Calculated properties

Q: What does LAK on r2SCAN geometries give for a Zn atom (bonded to 5 O; 3.88 Å from the defect) at an O vacancy holding two H (charge +2; as one H on metal and a hydroxyl; the missing O was bonded to 2 In and 1 Ga; nearest metals Ga at 1.8 Å, In at 2.1 Å, In at 3.0 Å, Ga at 3.7 Å and Ga at 3.7 Å) in amorphous InGaZnO4 (a-InGaZnO4) (remark: such values missed their lab check; a learned potential made the glass)?
A: The C_Q(⁶⁷Zn) is 15.3 MHz.